First-principles data

Sc5Se4S (I4/m), (110) surface, 12.0 Å film; PET-MAD-S 1.6 (machine-learned potential); surface formation energy 0.7 J/m^2
MgHfZn2 (Fm-3m), Au substituting for Zn, 1 in 16; r²SCAN; density of states N(E) averaged over approximately E_F ± 0.4 eV 0.298 states/eV per atom
Zr2CoGe2 (C2/m, monoclinic), Hf at the Zr position (15-fold site), Hf doping level: 12.5%; HISS; density of states N(E) averaged over approximately E_F ± 0.4 eV 0.386 states/eV per atom
FrCrSe2 (R3m, rhombohedral); PBEsol; min. optical phonon freq. at Γ (imag. as negative) 54.09 cm-1
wurtzite gallium monophosphide (P63mc, hexagonal), Te at the Ga position, 1 out of 18; r2SCAN+D3(BJ) (remark: doubtful: the moment doesn't fit the electron count, so bands are partly filled on this k-mesh); net spin magnetic moment per cell 0.740 Bohr magnetons; largest atomic spin magnetic moment 0.114 Bohr magnetons
Mg2Zn5Te7 (Imm2, orthorhombic), Cu at the Zn position (site 2 of 3), 1 out of 10; PET-OMAD-S (machine-learned potential); substitutional energy 1.1 eV
Zr2TiIr2In3 (Amm2, orthorhombic), (010) slab, film 12.9 angstroms in thickness; LDA (remark: doubtful: it includes the strain energy of another functional's geometry); surface formation energy 2.2 J/m^2
SrNiSnSi (Pm); optB86b-vdW (remark: doubtful: it includes the strain energy of another functional's geometry); ΔE_mix vs. Cmcm SrNiSi2 and Cmcm SrNiSn2 53.13 meV/atom